Calculated properties

WCu2 (I4/mmm, No. 139); HSEsol (remark: without LO-TO splitting); maximum zone-center phonon frequency (no LO-TO splitting) 242 cm^-1
NbMo (Imma, No. 74); HSE (remark: doubtful: it includes the strain energy of another functional's geometry); energy relative to the CsCl-type phase 8.07 meV/atom
CaSnS3 (Pnma); GGA-PBEsol; lowest ω_opt(Γ) (< 0 if imaginary) -54.82 cm^-1
VSnS2Se2 (Pm, No. 6), under 6 GPa pressure; r2SCAN+D3(BJ); net magnetic moment μ 0.19 μ_B/atom
PdCu2Sn4 (R-3m, No. 166); GGA-PBEsol (remark: without LO-TO splitting); maximum zone-center phonon frequency (no LO-TO splitting) 198 cm^-1
ordered ZnSn0.5Si0.5N2 (I-4, No. 82), (001) plane strained biaxially by -1%; GGA-PBEsol; cell volume per atom 11.6 Å³/atom
ordered Mg0.25Cd0.25Zn0.5Te (Amm2, No. 38); r²SCAN; calculated energy band gap 1.67 eV
ordered CdS0.25Se0.5Te0.25 (P3m1, No. 156); Stillinger-Weber (force field); G_Hill 28.40 GPa; modulus of elasticity (Hill average) 71.84 GPa; C11 87.92 GPa; C12 32.32 GPa; C13 29.99 GPa; C33 97.87 GPa